r²SCAN+rVV10 predicts that Sc-doped m-ZrO2 (P21/c), 12.5 cat% Sc, with 3.12% compensating O vacancies (on a (001) polar-phase template at 0% epitaxial strain, in its own energetically favored orientation, one Zr28Sc4O62 quasirandom configuration) has an ECN(Sc) of 6.1, an average bond length of Sc of 2.122 Å, an ECN(Zr) of 6.5, an average bond length of Zr of 2.131 Å, an ECN(O) of 3.4 and an average bond length of O of 2.131 Å.